{"formula": "vacuum-separated HfO2 (112) slab containing 8 cation planes and constructed from the tetragonal structure (space group P42/nmc)", "case": "3.6 × 3.6 × 5.2 Å cell setting, surface peroxide formed by adding 3 O per face per 36 Å² cell", "xc": "r²SCAN+rVV10", "remark": "not checked against measurements; it may have no barrier to the lower form; only metastable", "mean bond length of peroxide O bound to 3 cations (at the surface) [Å]": 2.15, "mean Bader charge of peroxide O bound to 3 cations (at the surface) [e]": -0.79}
{"formula": "a free-standing (110) film of 4 cation layers cut from rutile (P42/mnm) TiO2", "case": "2×1 cell, with 2 × (O added as a peroxide) on each face per 38 Å² cell", "xc": "r²SCAN+rVV10", "remark": "not checked against measurements", "mean bond length of peroxide O bound to 3 cations (at the surface) [Å]": 2.12, "mean Bader charge of peroxide O bound to 3 cations (at the surface) [e]": -0.67}